{"formula": "Mg2AlGa3O8", "sg": "R-3m", "xc": "r²SCAN", "bulk modulus B0 [GPa]": 190}
{"formula": "CoGa2Se4", "sg": "I-42m", "case": "+1.5% biaxial strain in the (001) plane", "xc": "DFT-LDA", "maximum local spin moment [μB]": 2.038}
{"formula": "Ta2W2Mo", "sg": "I4mm", "xc": "r2SCAN+rVV10", "electronic density of states near the Fermi level (within about 0.2 eV) [states/eV per atom]": 0.488}
{"formula": "Cs4BiSb3N4", "sg": "#8", "xc": "PET-OMAD-S (machine-learned potential)", "bulk modulus B0 [GPa]": 6}
{"formula": "B2NP", "sg": "#115", "case": "biaxially strained by +2.4% in the (001) plane", "xc": "GW (G0W0@PBE)", "theoretical energy gap [eV]": 1.3}
{"formula": "PdCu4Sb", "sg": "#216", "case": "applied [001]–[110] shear of +1.12%", "xc": "BEEF-vdW", "electronic density of states near the Fermi level (within about 0.2 eV) [states/eV per atom]": 0.419, "E_strain [meV per atom]": 0.174, "shear stress [GPa]": 0.370}
{"formula": "BaMn2BiAs", "sg": "#107", "xc": "GGA-PBEsol", "remark": "not the ground state", "mass density [g/cc]": 7.959, "mean distance to the closest neighbouring atom [angstrom]": 2.623, "cell parameter a [angstrom]": 3.927, "c [angstrom]": 14.37, "average Bi-site bond length (4 nearest neighbors) [angstrom]": 2.667}
{"formula": "Al5As4Sb", "sg": "#119", "xc": "HSE", "theoretical energy gap [eV]": 1.8}
{"formula": "TiRuAl2", "sg": "#216", "case": "biaxially strained by +2.4% in the (001) plane", "xc": "HSE", "theoretical energy gap [eV]": 1.0}
{"formula": "Mg3NBi", "sg": "Pm-3m", "case": "at 15 GPa", "xc": "HSE", "theoretical energy gap [eV]": 1.6}
{"formula": "PbHgSTe", "sg": "Pmm2", "xc": "DFT-LDA", "lowest optical-branch frequency at the BZ center (negative for an imaginary mode) [1/cm]": -42.35}
{"formula": "TiNbVW", "sg": "#216", "case": "biaxially strained by +1.5% in the (001) plane", "xc": "WC", "electronic density of states near the Fermi level (within about 0.2 eV) [states/eV per atom]": 1.707, "mean Fermi velocity ⟨vF⟩ [10⁵ m/s]": 3.718}